Computed values

- reaction Ru(Me-amd)2(CO)2* → Ru(CH3NC(CH2)NCH3)(Me-amd)(CO)2* + H* on Ru(10-11), Me-amd: N,N'-dimethylacetamidinate: r2SCAN+rVV10//rev-vdW-DF2 (remark: the same calculation in rev-vdW-DF2 missed its lab check) barrier height from the adsorbed reactant to the transition state 0.27 eV, transition-state energy referenced to the vapour-phase reactant -5.90 eV
- surface reaction Al(CH₃CH(CH₂)CH₃)F(ads) → Al(CH₃CH(CH₂)CH₃)(ads) + F(ads) on IrAl(110) with Al/Ir termination: optB88-vdW//rev-vdW-DF2 (remark: the same calculation in rev-vdW-DF2 missed its lab check) barrier height from the adsorbed reactant to the transition state 0.85 eV
- the reaction SiHCl3* → SiHCl2* + Cl* on Si-terminated Mo5Si3(110): r2SCAN+rVV10//rev-vdW-DF2 (remark: the same calculation in rev-vdW-DF2 missed its lab check) barrier height from the adsorbed reactant to the transition state 0.39 eV, transition-state energy referenced to the vapour-phase reactant -0.01 eV
- WOI₃* → WI₃* + O* on the Si-terminated tetragonal WSi₂(112) surface: RPBE//rev-vdW-DF2 (remark: the surface itself rearranges; the saddle has no imaginary mode on a rigid slab) barrier height from the adsorbed reactant to the transition state 0.15 eV
- dissociation of adsorbed MoH into adsorbed Mo and H on Si-terminated tetragonal MoSi₂(112): rev-vdW-DF2 (remark: this method missed its lab check; the barrier may be too low, as DFT didn't follow the whole path) barrier height from the adsorbed reactant to the transition state 0.69 eV
- the reaction Al(CH3)2F* → Al(CH3)F* + CH3* on Al-terminated γ-TiAl(110): optB88-vdW//rev-vdW-DF2 (remark: the same calculation in rev-vdW-DF2 missed its lab check) barrier height from the adsorbed reactant to the transition state 0.06 eV, transition-state energy referenced to the vapour-phase reactant -1.34 eV
- the reaction SiHCl* → SiCl* + H* on Mo(321): optB88-vdW//rev-vdW-DF2 (remark: the same calculation in rev-vdW-DF2 missed its lab check) barrier height from the adsorbed reactant to the transition state 0.06 eV
- reaction Ti(N(CH3)2)2NCl* → Ti(N(CH3)2)2Cl* + N* on N/Ti-terminated TiN(100): rev-vdW-DF2 (remark: this method missed its lab check) barrier height from the adsorbed reactant to the transition state 2.89 eV
- elementary step BCl₃* + * → BCl₂* + Cl* on Rh(111): optB88-vdW//rev-vdW-DF2 (remark: the same calculation in rev-vdW-DF2 missed its lab check) barrier height from the adsorbed reactant to the transition state 0.08 eV, transition-state energy referenced to the vapour-phase reactant -1.33 eV
- elementary step CH₃NHCHCH₂* + * → CH₃NHCCH₂* + H* on Co(0001): rev-vdW-DF2 (remark: this method missed its lab check) barrier height from the adsorbed reactant to the transition state 0.49 eV, transition-state energy referenced to the vapour-phase reactant -1.02 eV
- splitting of chemisorbed CHOH into adsorbed HCO and a hydrogen adatom on Si-terminated Mo₃Si(110): optB88-vdW//rev-vdW-DF2 (remark: the same calculation in rev-vdW-DF2 missed its lab check) barrier height from the adsorbed reactant to the transition state 0.68 eV
- reaction Ru(acac)2* → Ru(acac)* + acac* on Ru/Si-terminated CsCl-type RuSi(110), acac: acetylacetonate: r2SCAN+rVV10//rev-vdW-DF2 (remark: the same calculation in rev-vdW-DF2 missed its lab check; the surface itself rearranges; DFT didn't follow the whole path) barrier height from the adsorbed reactant to the transition state 0.95 eV
- elementary step SiH₃Br* + * → SiH₃* + Br* on W(110): rev-vdW-DF2 (remark: this method missed its lab check; it probably has a faster way to split; the saddle is mainly another motion than the bond's breaking; further bonds break past the saddle) barrier height from the adsorbed reactant to the transition state 0.06 eV, transition-state energy referenced to the vapour-phase reactant -2.72 eV
- fragmentation Ta(CH₃O)₃(NH₃)(a) → Ta(CH₃O)₂(NH₃)(a) + CH₃O(a) on (101̄1)-oriented ε-TaN with nitrogen termination: RPBE//rev-vdW-DF2 barrier height from the adsorbed reactant to the transition state 0.03 eV
- the reaction CH3CH2CH2CH2* → CH3CH2CH2CH* + H* on Ni(111): rev-vdW-DF2 (remark: this method missed its lab check) barrier height from the adsorbed reactant to the transition state 0.44 eV
- CH₃CHCH* → CH₂CHCH* + H* on Al/Co-terminated CoAl(110): rev-vdW-DF2 (remark: this method missed its lab check) barrier height from the adsorbed reactant to the transition state 0.91 eV
- SiBrCl₃* → SiBrCl₂* + Cl* on the Si-terminated C54-TiSi₂(111) surface: optB88-vdW//rev-vdW-DF2 (remark: the same calculation in rev-vdW-DF2 missed its lab check) barrier height from the adsorbed reactant to the transition state 0.63 eV, transition-state energy referenced to the vapour-phase reactant 0.10 eV
- CH₃C(O)CHC(CH₂)O* → CH₃C(CH)O* + CH₂CO* step on Si-terminated RhSi(011), MnP prototype, with b < a < c: RPBE//rev-vdW-DF2 barrier height from the adsorbed reactant to the transition state 1.23 eV
- elementary step CCCHCHCHCHCHO* + * → CHCHCHCHCHCC* + O* on Cu(111): r2SCAN+rVV10//rev-vdW-DF2 (remark: the same calculation in rev-vdW-DF2 missed its lab check) barrier height from the adsorbed reactant to the transition state 2.07 eV
- surface reaction Ni(CH₃N(CH₂)CH₂CH₂N(CH₃)CH₃)_ads → Ni_ads + CH₃N(CH₂)CH₂CH₂N(CH₃)CH₃_ads on Ni/Si-terminated NiSi(111): r2SCAN+rVV10//rev-vdW-DF2 (remark: the same calculation in rev-vdW-DF2 missed its lab check; the surface itself rearranges) barrier height from the adsorbed reactant to the transition state 0.85 eV
- Co(CH₂CHCH₂)(CO)₂(ads) → Co(CH₂CHCH₂)(CO)(ads) + CO(ads) on mixed-terminated (Co/Si) CoSi(100): rev-vdW-DF2 (remark: this method missed its lab check; the barrier may be too low, as DFT didn't follow the whole path) barrier height from the adsorbed reactant to the transition state 0.22 eV
- splitting of chemisorbed SiHF₂ into adsorbed SiF₂ and a hydrogen adatom on Si-terminated CoSi₂(111): RPBE//rev-vdW-DF2 barrier height from the adsorbed reactant to the transition state 0.34 eV
- reaction Me-amd* → CH3NC(CH3)NCH2* + H* on Al-terminated RuAl(100), Me-amd: N,N'-dimethylacetamidinate: optB88-vdW//rev-vdW-DF2 (remark: the same calculation in rev-vdW-DF2 missed its lab check) barrier height from the adsorbed reactant to the transition state 1.67 eV
- CNH₂* → CNH* + H* on the Sc/Si-terminated ScSi(010) surface (lattice constants c < a < b): RPBE//rev-vdW-DF2 (remark: the program warned about an electronic state) barrier height from the adsorbed reactant to the transition state 0.87 eV